β-digallium triselenide [Cc] by r²SCAN → mean Bader basin volume (Ga) 14.8 Å³, mean Bader basin volume (Se) 32.2 Å³
KGdMgTe3 [Cmcm] by r2SCAN+rVV10 → net moment 0.00 μB per atom
LiMoF6 [C2/m] by r2SCAN+U → energy of formation -2.82 eV per atom
KSrScCl6 [P-31c] by r2SCAN+rVV10 → mean Bader basin volume (K) 21.6 Å³, mean Bader basin volume (Sr) 19.1 Å³, mean Bader basin volume (Sc) 9.6 Å³, mean Bader basin volume (Cl) 35.7 Å³